compound  space group  system  theory  work function Φ [eV]
LaNi₂Rh₃(112̄2)  #191  no spin  r²SCAN  4.0
Ta2Ge  Pnma  (112) surface  r²SCAN  4.4
Ca₈Mn₃N₈(010)  #12  -  r²SCAN  2.8
NbAu  P4/nmm  (001) surface  r²SCAN  4.8
Li₂BaAu₃(110)  #63  -  r2SCAN+rVV10  3.0
Zr₅Sb₃N(0001)  #193  -  r²SCAN  3.2
LaPdAg2  I4/mmm  (001) surface  r²SCAN  3.6
FeCuGa(102)  #129  -  r²SCAN  4.4